HfO8Ta2Zn (110) (space group P-42_1m, no. 113); r²SCAN; electron affinity χ from a semilocal functional 4.09 eV; ionization potential (semilocal DFT) 7.61 eV
O3SeSr (210) (space group Pnma, no. 62); r2SCAN+rVV10 (remark: the crystal distorts in a learned potential); electron affinity χ from a semilocal functional 1.77 eV; ionization potential (semilocal DFT) 6.37 eV
GaAlAs2O8 (space group P-31m), (10-11) surface; r2SCAN+rVV10; electron affinity χ from a semilocal functional 5.96 eV; ionization potential (semilocal DFT) 8.66 eV
Ag4Ge2HgS7 (30-2) (space group Cc, no. 9); r2SCAN+rVV10 (remark: from the mean of two faces 0.4 eV apart; a learned potential puts a cut that couldn't be used 0.12 J/m² lower); electron affinity χ from a semilocal functional 5.08 eV; ionization potential (semilocal DFT) 6.01 eV
AtFr (110) (space group Pm-3m, no. 221); r2SCAN+rVV10; electron affinity χ from a semilocal functional 1.97 eV; ionization potential (semilocal DFT) 5.19 eV
AgIn3P2Te2 (001) (space group P-4m2, no. 115); r2SCAN+rVV10; electron affinity χ from a semilocal functional 4.30 eV; ionization potential (semilocal DFT) 4.77 eV
BaO6SrTeZn (101) (space group P4/nmm, no. 129); r2SCAN+rVV10 (remark: about 1.6 eV more on a face of like energy); electron affinity χ from a semilocal functional 3.31 eV; ionization potential (semilocal DFT) 5.21 eV
O10Si2SnSr2Zr (100) (space group P2_1/c, no. 14); r²SCAN; electron affinity χ from a semilocal functional 1.90 eV; ionization potential (semilocal DFT) 6.76 eV
SrBON (space group P-1), (10-1) surface; r²SCAN (remark: about 0.6 eV less on a face of like energy); electron affinity χ from a semilocal functional 0.97 eV; ionization potential (semilocal DFT) 4.79 eV
YIrO4 (space group P21/c), (100) surface; r2SCAN+rVV10; electron affinity χ from a semilocal functional 4.43 eV; ionization potential (semilocal DFT) 4.58 eV
F4Hg2O3S (100) (space group P2_1/c, no. 14); r2SCAN+rVV10; electron affinity χ from a semilocal functional 6.44 eV; ionization potential (semilocal DFT) 8.32 eV
AsSe2 (001) (space group C2, no. 5); r2SCAN+rVV10; electron affinity χ from a semilocal functional 4.15 eV; ionization potential (semilocal DFT) 5.02 eV
BaH2S4 (100) (space group P2_1, no. 4); r2SCAN+rVV10; electron affinity χ from a semilocal functional 3.27 eV; ionization potential (semilocal DFT) 4.92 eV
Pb3Zr2TiO12 (space group Pc), (100) surface; r2SCAN+rVV10; electron affinity χ from a semilocal functional 7.13 eV; ionization potential (semilocal DFT) 8.02 eV
Bi2O8Se2 (010) (space group P-1, no. 2); r2SCAN+rVV10 (remark: about 0.7 eV less on a face of like energy); electron affinity χ from a semilocal functional 4.14 eV; ionization potential (semilocal DFT) 7.64 eV
BiMo2O10 (10-1) (space group P2_1/m, no. 11); r2SCAN+rVV10; electron affinity χ from a semilocal functional 5.53 eV; ionization potential (semilocal DFT) 7.16 eV
Dy11Y5O24 (space group P1), (11-3) surface; r²SCAN (remark: 4f levels left out); electron affinity χ from a semilocal functional 1.66 eV; ionization potential (semilocal DFT) 6.20 eV
ordered In0.75Al0.25As (110) (space group P-43m, no. 215); r2SCAN+rVV10; electron affinity χ from a semilocal functional 4.34 eV; ionization potential (semilocal DFT) 5.26 eV
PaS4Sc (100) (space group C2/m, no. 12); r2SCAN+rVV10; electron affinity χ from a semilocal functional 5.14 eV; ionization potential (semilocal DFT) 6.59 eV
F8NiTi (102) (space group Pmmn, no. 59); r2SCAN+rVV10; electron affinity χ from a semilocal functional 9.03 eV; ionization potential (semilocal DFT) 10.66 eV
PbCd7Cl12F6 (space group P312), (0001) surface; r2SCAN+rVV10; electron affinity χ from a semilocal functional 6.07 eV; ionization potential (semilocal DFT) 8.35 eV
Al4P6S18 (001) (space group C2, no. 5); r2SCAN+rVV10; electron affinity χ from a semilocal functional 3.92 eV; ionization potential (semilocal DFT) 6.47 eV
YBi2ScO8 (space group P2/c), (21-1) surface; r2SCAN+rVV10; electron affinity χ from a semilocal functional 6.07 eV; ionization potential (semilocal DFT) 7.60 eV
AgCl (11-20) (space group P6_3/mmc, no. 194); r2SCAN+rVV10 (remark: about 1.0 eV less on a face of like energy); electron affinity χ from a semilocal functional 5.41 eV; ionization potential (semilocal DFT) 7.10 eV; vs expt.: AgCl (Fm-3m): electron affinity = 3 eV, ionisation energy = 7.55 eV (UPS)
KVO2(SO4)·3H2O (space group P21), (001) surface; r2SCAN+rVV10; electron affinity χ from a semilocal functional 4.38 eV; ionization potential (semilocal DFT) 7.65 eV
AgF6Hf (20-1) (space group C2/m, no. 12); r2SCAN+rVV10 (remark: a learned potential puts a cut that couldn't be used 0.08 J/m² lower); electron affinity χ from a semilocal functional 7.54 eV; ionization potential (semilocal DFT) 8.43 eV
In5O5(OH)Cl4 (space group P21/m), (001) surface; r2SCAN+rVV10; electron affinity χ from a semilocal functional 5.59 eV; ionization potential (semilocal DFT) 7.94 eV
F6PdSr (11-20) (space group R-3, no. 148); r2SCAN+rVV10 (remark: about 0.5 eV more on a face of like energy; a learned potential puts a cut that couldn't be used 0.23 J/m² lower); electron affinity χ from a semilocal functional 6.19 eV; ionization potential (semilocal DFT) 8.89 eV
β-NaFeO2-type MgN2Si (100); r²SCAN; electron affinity χ from a semilocal functional 0.92 eV; ionization potential (semilocal DFT) 5.68 eV
AlAs2LiRb2 (010) (space group Cmce, no. 64); r2SCAN+rVV10; electron affinity χ from a semilocal functional -0.36 eV; ionization potential (semilocal DFT) 1.61 eV
MnO5Se (110) (space group C2/c, no. 15); r2SCAN+U+rVV10; electron affinity χ from a semilocal functional 7.61 eV; ionization potential (semilocal DFT) 8.53 eV
Ag2F3Nb3O7 (010) (space group Cc, no. 9); r2SCAN+rVV10; electron affinity χ from a semilocal functional 5.43 eV; ionization potential (semilocal DFT) 7.51 eV